Crystal	Case	Theory	Result
CHCHCHC on Ru(0001)	-	rev-vdW-DF2	sum of net atomic Bader charges over the adsorbate -0.90 e; adsorption-induced work function shift Δφ for a surface area of 1.02 nm² per adsorbate -0.50 eV; highest unscaled harmonic adsorbate frequency ω_max 3061 cm^-1
SiPh(OMe)3 adsorbed on Mo(110), with half a layer of O in threefold hollows (2×1)	intact molecule, surface coverage 0.55 nm^-2	r²SCAN+rVV10	adsorbate charge state from Bader charge analysis (net charge, electron gain negative) 0.06 e; work function change upon adsorption -1.00 eV